## decomposition of Si₃H₈* to SiH₃SiH₂SiH₂* + H* over silicon-terminated NbSi₂(101̄2) with preadsorbed chlorine (9.1 atoms/nm²), 1.53 nm² cell
r²SCAN+rVV10//rev-vdW-DF2 results
remark: the same calculation in rev-vdW-DF2 missed its lab check on clean surfaces' barriers; the surface itself rearranges; an adsorbed state may be short-lived; it may split as it lands; the layer has a lower arrangement that the search missed; the layer rearranges into a higher form than its reference, and a lower one may exist; the search may have missed a lower arrangement of the layer; may include a further rebuilding of the surface; the barrier may be far too high, as the top wasn't joined to the reactant; getting through the layer probably has a higher barrier; no saddle, as the path falls straight to the products; further bonds break past the saddle
energy barrier of the proposed pathway from the adsorbed reactant: 0.67 eV

## Al(C2H5)2(Cp)(ads) → Al(C₂H₅)₂(ads) + Cp(ads) on CoAl(110) with Al/Co termination
rev-vdW-DF2 results
remark: this method missed its lab check; an adsorbate's ring lies on the surface, and has nearly left its metal; the program warned about an electronic state; no saddle was found on the path
energy barrier of the proposed pathway from the adsorbed reactant: 0.53 eV